Task: estimate the DFT (r2SCAN) result for an O atom (bonded to 1 Ga and 3 Zn; to 1 Ga and 2 Zn without the defect; 2.98 Å from the defect) at an O vacancy (charge 0; the missing O was bonded to 2 In and 1 Zn; nearest metals Zn at 1.7 Å, In at 1.8 Å, In at 2.2 Å, Zn at 2.7 Å and Zn at 3.1 Å) in amorphous InGaZnO4 (remark: not checked against measurements; a learned potential made the glass; with the core hole its sign may differ).
Answer: initial-state O 1s binding energy relative to the average for oxygen in the defect-free film 0.49 eV and O 1s binding energy shift in the initial-state approximation, relative to the same atom without the defect 0.12 eV